DFT results

a-InZnO (In:Zn = 1:3), Zn atom (bonded to 4 O; 3.82 Å from the defect) at interstitial H (charge +1; as a hydroxyl; nearest metals Zn at 2.4 Å, Zn at 2.5 Å, In at 2.6 Å, In at 2.9 Å and Zn at 2.9 Å) by LAK on r²SCAN geometries (remark: such values missed their lab check; a learned potential made the glass; includes a lasting rearrangement of the glass) => quadrupole coupling C_Q of ⁶⁷Zn 20.7 MHz